| formula | space group | case | theory | remark | result |
|---|---|---|---|---|---|
| Hf0.1Zr0.9O2 | Pbca, No. 61 | random solid solution | HSE06 hybrid DFT | - | gaps to the conduction edge at other points (near k = (0.37, 0, 0)) 5.43 eV |
| Bi2Te0.733Se2.267 | R-3m, No. 166 | random solid solution | HSE06 hybrid DFT | - | gaps to the conduction edge at other points (zone-boundary point k = (0, 0, 1.5)) 1.00 eV |
| MoS1.273Te0.727 | R3m, No. 160 | random solid solution | HSE06 hybrid DFT | - | gaps to the conduction edge at other points (near k = (0.18, 0.18, 0)) 1.53 eV; gaps to the conduction edge at other points (near k = (0.34, 0.33, 0.5)) 1.54 eV |
| WS1.727Te0.273 | R3m, No. 160 | random solid solution | HSE06 hybrid DFT | - | gaps to the conduction edge at other points (near k = (0.33, 0.33, 0)) 1.66 eV; gaps to the conduction edge at other points (near k = (0.33, 0.33, 0.5)) 1.69 eV |
| In0.489Al0.511As | F-43m, No. 216 | random solid solution | HSE06 hybrid DFT | - | gaps to the conduction edge at other points (X) 2.07 eV |
| HfSe1.852O0.148 | P-3m1 | random alloy | HSE06 hybrid DFT | The cell didn't keep the structure that is given, since its atoms moved up to 0.9 Å from their sites, so its values are those of a distorted form | gaps to the conduction edge at other points (M) 1.43 eV |
| HgSe0.119Te0.881 | P3221, No. 154 | random solid solution | HSE06 hybrid DFT | - | gaps to the conduction edge at other points (M) 1.18 eV |
| La0.125Y0.875ScO3 | Pnma, No. 62 | random solid solution | HSE06 hybrid DFT | - | gaps to the conduction edge at other points (near k = (0.05, 0.04, 0.25)) 6.28 eV; gaps to the conduction edge at other points (zone-boundary point k = (0.5, 0, 0.5)) 6.42 eV |
| Te0.973O0.027 | P3121 | random alloy | HSE06 hybrid DFT | - | gaps to the conduction edge at other points (A) 0.96 eV; gaps to the conduction edge at other points (near k = (0.04, 0.22, 0.25)) 1.09 eV |
| GaSe0.5S0.5 | P63/mmc | random alloy | HSE06 hybrid DFT | - | gaps to the conduction edge at other points (K) 2.33 eV |
| Sr1.9Ba1.1V2O8 | R-3m, No. 166 | random solid solution | HSE06 hybrid DFT | The cell didn't keep the structure that is given, since the atoms of one kind of site moved 0.17 Å together, so its values are those of a distorted form | gaps to the conduction edge at other points (near k = (0.38, 0, 1.13)) 5.42 eV; gaps to the conduction edge at other points (Γ) 5.62 eV |
| BaSn0.7Zr0.3(PO4)2 | C2/m, No. 12 | random solid solution | HSE06 hybrid DFT | - | gaps to the conduction edge at other points (near k = (0.28, 0, −0.18)) 6.28 eV; gaps to the conduction edge at other points (zone-boundary point k = (0, 0, 0.5)) 6.33 eV |